crystal  symmetry  system  method  average electronic part of the relative permittivity  long-wavelength index of refraction (isotropic average)
tetragonal CsRbCaH4  I4mm  under +4.5% shear between [100] and [001]  DFT (LDA)  3.290  1.814